According to DFT-r2SCAN, phosphorus substituting for nitrogen in wurtzite AlN (P6₃mc) (charge state +4) (remark: such values missed their lab check, which had only other elements; metastable, as the same atoms form a lower defect; an unsure alignment) has an initial-state Al 2p binding-energy shift from the perfect crystal (one atom 4.4 Å from the defect's centre) of 2.18 eV.